the aqueous cleavage of the In-P bond of In(OH)2(H2O)-PH2 (a cluster model of InP) by OH⁻, 1 further explicit water, etchant at 1 mol/L, hydrolysis | PBE0-D3(BJ)/SMD//B3LYP-D4 (remark: this method missed its lab check; the metal has fewer neighbors than in many solids, so may react far more easily than its film; the metal may hold too few waters; with so few waters the barrier may be far off; ωB97M-V's barriers on metals are below measured ones) | ΔG‡ at 25 °C (maximum rise in G from the reactants or any prior minimum): 113.0 kJ/mol | common logarithm of the transition-state theory (TST) rate per bond per second in 1 molar etchant at 25 °C: -7.0
reaction SiF3-OGa(OH)2(H2O) + OH⁻ (aqueous Si–O cleavage, Ga silicate cluster model), 3 further explicit waters, etchant at 1 mol/L, associative path | PBE0-D3(BJ)/SMD//B3LYP-D4 (remark: this method missed its lab check; the vibrations don't confirm a saddle; the metal has fewer neighbors than in many solids, so may react far more easily than its film; the metal may hold too few waters; forms with a further bridge, which can be much lower, were left out) | ΔG‡ at 25 °C (maximum rise in G from the reactants or any prior minimum): 32.3 kJ/mol | common logarithm of the transition-state theory (TST) rate per bond per second in 1 molar etchant at 25 °C: 7.1
rupture of the silicon–oxygen bond of the low-k organosilicate model compound Si(CH3)(OH)2-OSiH3 by the HF2⁻ anion in an aqueous medium, 4 further explicit waters, etchant at 1 mol/L, associative path | ωB97M-V/C-PCM//B3LYP-D4 (remark: this method missed its lab check) | ΔG‡ at 25 °C (maximum rise in G from the reactants or any prior minimum): 57.0 kJ/mol | common logarithm of the transition-state theory (TST) rate per bond per second in 1 molar etchant at 25 °C: 2.8
H3PO4-mediated W–O bond scission in the WO3 model cluster WO2(OH)-OWO2OH in water, 4 further explicit waters, etchant at 1 mol/L, a path on which the metal first binds the new group | ωB97M-V/SMD//B3LYP-D4 (remark: this method missed its lab check; B3LYP-D4 and ωB97M-V disagree, so the saddle may be misplaced; the metal has fewer neighbors than in many solids, so may react far more easily than its film; the metal may hold too few waters; ωB97M-V's barriers on metals are below measured ones; forms with a further bridge, which can be much lower, were left out) | ΔG‡ at 25 °C (maximum rise in G from the reactants or any prior minimum): 51.8 kJ/mol | common logarithm of the transition-state theory (TST) rate per bond per second in 1 molar etchant at 25 °C: 3.7
the aqueous cleavage of the Si-C bond of Si(OH)2F-CH2SiH3 (a cluster model of SiC or SiCO) by two HF, 3 further explicit waters, etchant at 1 mol/L, its parts already together, associative path | ωB97M-V/SMD//B3LYP-D4 (remark: this method missed its lab check; B3LYP-D4 and ωB97M-V disagree, so the saddle may be misplaced) | ΔG‡ at 25 °C (maximum rise in G from the reactants or any prior minimum): 137.6 kJ/mol | log10 of the Eyring rate constant per bond (s⁻¹) at 25 °C and 1 M preassociated etchant: -11.3
H3PO4-mediated Hf–O bond scission in the HfO2 model cluster Hf(OH)F2-OHf(OH)3 in water, 3 further explicit waters, etchant at 1 mol/L, a path on which the metal first binds the new group | r2SCAN-D4/SMD//B3LYP-D4 (remark: this method missed its lab check; the metal has fewer neighbors than in many solids, so may react far more easily than its film; the metal may hold too few waters; ωB97M-V's barriers on metals are below measured ones; forms with a further bridge, which can be much lower, were left out) | Gibbs free energy barrier at 25 °C (largest rise from the reactants or any preceding minimum, including off-path minima): 47.5 kJ/mol | common logarithm of the transition-state theory (TST) rate per bond per second in 1 molar etchant at 25 °C: 4.5
the aqueous cleavage of the Ga-P bond of Ga(OH)2(H2O)-PH2 (a cluster model of GaP) by H3PO4, no further explicit waters, etchant at 1 mol/L, a path on which the metal first binds the new group | r2SCAN-D4/SMD//B3LYP-D4 (remark: this method missed its lab check; the metal has fewer neighbors than in many solids, so may react far more easily than its film; the metal may hold too few waters; ωB97M-V's barriers on metals are below measured ones) | ΔG‡ at 25 °C (maximum rise in G from the reactants or any prior minimum): 44.4 kJ/mol | common logarithm of the transition-state theory (TST) rate per bond per second in 1 molar etchant at 25 °C: 5.0
the aqueous cleavage of the Si-O bond of Si(C(CH3)3)(CH3)2-OSiH3 (a cluster model of a silylated oxide or low-k film) by F⁻, 3 further explicit waters, etchant at 1 mol/L, an alternative to the lowest path found, direct path with no adduct | ωB97M-V/C-PCM//B3LYP-D4 (remark: this method missed its lab check) | ΔG‡ at 25 °C (maximum rise in G from the reactants or any prior minimum): 120.1 kJ/mol
scission by HF(aq) with H3PO4(aq) of the Si–N bond in the Si(NH2)3-N(SiH3)2 cluster model of SiN_x, 3 further explicit waters, etchant at 1 mol/L, its parts already together, a second alternative to the lowest path found, associative path | LC-ωPBE-D3(BJ)/SMD//B3LYP-D4 (remark: this method missed its lab check; rough, as a constrained structure stands in for a saddle; ωB97M-V's Si-N barriers are far below those from measured etch rates) | ΔG‡ at 25 °C (maximum rise in G from the reactants or any prior minimum): 113.6 kJ/mol
aqueous cleavage of the Ge-S bond of Ge(OH)3-SGeH3 (a cluster model of sulfur-passivated germanium) by HF, 3 further explicit waters, etchant at 1 mol/L, associative path | r2SCAN-D4/SMD//B3LYP-D4 (remark: this method missed its lab check) | ΔG‡ at 25 °C (maximum rise in G from the reactants or any prior minimum): 56.0 kJ/mol | common logarithm of the transition-state theory (TST) rate per bond per second in 1 molar etchant at 25 °C: 3.0
scission by HF(aq) with H3PO4(aq) of the Si–N bond in the Si(NHSiH3)(OH)2-NHSiH3 cluster model of SiN_x, 3 further explicit waters, etchant at 1 mol/L, its parts already together, associative path | r2SCAN-D4/SMD//B3LYP-D4 (remark: this method missed its lab check; ωB97M-V's Si-N barriers are far below those from measured etch rates) | ΔG‡ at 25 °C (maximum rise in G from the reactants or any prior minimum): 29.9 kJ/mol | log10 of the Eyring rate constant per bond (s⁻¹) at 25 °C and 1 M preassociated etchant: 7.6
Si-O bond breaking by H2O in the water-solvated Si(OSiH3)F2-OSiH3 cluster model of SiO2, 1 further explicit water, in pure water, associative path | DLPNO-CCSD(T)/CBS//B3LYP-D4 plus ωB97M-V/SMD solvation (remark: this method missed its lab check) | ΔG‡ at 25 °C (maximum rise in G from the reactants or any prior minimum): 84.6 kJ/mol | log₁₀(k_TST/s⁻¹) per bond (pure H₂O, 25 °C): -2.0
oxidation of the Si-Ge bond in the SiGe cluster model Si(GeH3)(OH)F-GeH3 by aqueous peracetic acid, 3 further explicit waters, etchant at 1 mol/L, an alternative to the lowest path found, multistep oxidation | ωB97M-V/C-PCM//B3LYP-D4 (remark: this method missed its lab check; ωB97M-V's barriers for Ge and SiGe are far above those from measured etch rates) | ΔG‡ at 25 °C (maximum rise in G from the reactants or any prior minimum): 77.7 kJ/mol
the aqueous cleavage of the Si-Ge bond of SiH2(GeH3)-GeH3 (a cluster model of SiGe) by F⁻, 2 further explicit waters, etchant at 1 mol/L, an alternative to the lowest path found, associative path | LC-ωPBE-D3(BJ)/SMD//B3LYP-D4 (remark: this method missed its lab check; rough, as a constrained structure stands in for a saddle; ωB97M-V's barriers for Ge and SiGe are far above those from measured etch rates) | ΔG‡ at 25 °C (maximum rise in G from the reactants or any prior minimum): 83.5 kJ/mol
aqueous cleavage of the Si-O bond of Si(CH3)2-O in the ring Si(CH3)2O(SiH2O) (a cluster model of a low-k organosilicate) by water (helped by H3PO4), 3 further explicit waters, etchant at 1 mol/L, associative path | ωB97M-V/SMD//B3LYP-D4 (remark: this method missed its lab check) | ΔG‡ at 25 °C (maximum rise in G from the reactants or any prior minimum): 46.8 kJ/mol | common logarithm of the transition-state theory (TST) rate per bond per second in 1 molar etchant at 25 °C: 4.6 | log10 of the dilute-limit bimolecular TST rate constant per bond in M⁻¹ s⁻¹ at 25 °C: 4.6
HF-mediated Ga–N bond scission in the GaN model cluster Ga(NH2)2(NH3)-NHGa(NH2)2(NH3) in water, 3 further explicit waters, etchant at 1 mol/L, a path on which the metal first binds the new group | ωB97M-V/SMD//B3LYP-D4 (remark: this method missed its lab check; the metal has fewer neighbors than in many solids, so may react far more easily than its film; the metal may hold too few waters; ωB97M-V's barriers on metals are below measured ones; forms with a further bridge, which can be much lower, were left out) | ΔG‡ at 25 °C (maximum rise in G from the reactants or any prior minimum): 59.1 kJ/mol | common logarithm of the transition-state theory (TST) rate per bond per second in 1 molar etchant at 25 °C: 2.4
acid hydrolysis of the In–N bond in the InN cluster model InF2(H2O)-NHIn(OH)2(H2O) by aqueous H3O⁺, 3 further explicit waters, etchant at 1 mol/L, hydrolysis | r2SCAN-D4/SMD//B3LYP-D4 (remark: this method missed its lab check; the metal has fewer neighbors than in many solids, so may react far more easily than its film; the metal may hold too few waters; ωB97M-V's barriers on metals are below measured ones; forms with a further bridge, which can be much lower, were left out) | ΔG‡ at 25 °C (maximum rise in G from the reactants or any prior minimum): 72.3 kJ/mol | common logarithm of the transition-state theory (TST) rate per bond per second in 1 molar etchant at 25 °C: 0.1
the aqueous cleavage of the In-O bond of InF2(H2O)-OIn(OH)2(H2O) (a cluster model of In2O3) by F⁻, 3 further explicit waters, etchant at 1 mol/L, an alternative to the lowest path found, a path on which the metal first binds the new group | ωB97M-V/C-PCM//B3LYP-D4 (remark: this method missed its lab check; the metal has fewer neighbors than in many solids, so may react far more easily than its film; the metal may hold too few waters; ωB97M-V's barriers on metals are below measured ones; forms with a further bridge, which can be much lower, were left out) | ΔG‡ at 25 °C (maximum rise in G from the reactants or any prior minimum): 59.2 kJ/mol
the aqueous cleavage of the Si-O bond of SiH2(GeH3)-OH (a cluster model of SiGe) by HF, 3 further explicit waters, etchant at 1 mol/L, associative path | ωB97M-V/C-PCM//B3LYP-D4 (remark: this method missed its lab check) | ΔG‡ at 25 °C (maximum rise in G from the reactants or any prior minimum): 67.3 kJ/mol | common logarithm of the transition-state theory (TST) rate per bond per second in 1 molar etchant at 25 °C: 1.0
acid hydrolysis of the In–P bond in the InP cluster model InCl2(H2O)-PH2 by aqueous H3O⁺, 3 further explicit waters, etchant at 1 mol/L, hydrolysis | ωB97M-V/C-PCM//B3LYP-D4 (remark: this method missed its lab check; the metal has fewer neighbors than in many solids, so may react far more easily than its film; the metal may hold too few waters; ωB97M-V's barriers on metals are below measured ones) | ΔG‡ at 25 °C (maximum rise in G from the reactants or any prior minimum): 59.7 kJ/mol | common logarithm of the transition-state theory (TST) rate per bond per second in 1 molar etchant at 25 °C: 2.3
the aqueous cleavage of the Si-N bond of SiF3-NHSiH3 (a cluster model of silicon nitride) by HF2⁻ with NH4⁺, 3 further explicit waters, etchant at 1 mol/L, its parts already together, an alternative to the lowest path found, associative path | LC-ωPBE-D3(BJ)/SMD//B3LYP-D4 (remark: this method missed its lab check; rough, as a constrained structure stands in for a saddle; the vibrations don't confirm a saddle; ωB97M-V's Si-N barriers are far below those from measured etch rates) | ΔG‡ at 25 °C (maximum rise in G from the reactants or any prior minimum): 38.0 kJ/mol
Si-N bond breaking by 2 HF (aqueous, Si3N4 cluster model Si(NH2)2(OH)-N(SiH3)2), 3 further explicit waters, etchant at 1 mol/L, its parts already together, an alternative to the lowest path found, associative path | r2SCAN-D4/SMD//B3LYP-D4 (remark: this method missed its lab check; the vibrations don't confirm a saddle; ωB97M-V's Si-N barriers are far below those from measured etch rates) | ΔG‡ at 25 °C (maximum rise in G from the reactants or any prior minimum): 84.5 kJ/mol
aqueous cleavage of the Si-H bond of Si-H on the dimer of a nine-atom cage cut from Si(100) and capped with H (a cluster model of silicon) by NH2O⁻, 3 further explicit waters, etchant at 1 mol/L, an alternative to the lowest path found, associative path | LC-ωPBE-D3(BJ)/SMD//B3LYP-D4 (remark: this method missed its lab check) | ΔG‡ at 25 °C (maximum rise in G from the reactants or any prior minimum): 88.6 kJ/mol
the aqueous cleavage of the Si-N bond of Si(NH2)F2-N(SiH3)2 (a cluster model of silicon nitride) by H3PO4 with H3O⁺, 3 further explicit waters, etchant at 1 mol/L, its parts already together, associative path | ωB97M-V/C-PCM//B3LYP-D4 (remark: this method missed its lab check; probably overstates the barrier, as another protonated group would leave first; ωB97M-V's Si-N barriers are far below those from measured etch rates) | ΔG‡ at 25 °C (maximum rise in G from the reactants or any prior minimum): 34.5 kJ/mol | log10 of the Eyring rate constant per bond (s⁻¹) at 25 °C and 1 M preassociated etchant: 6.8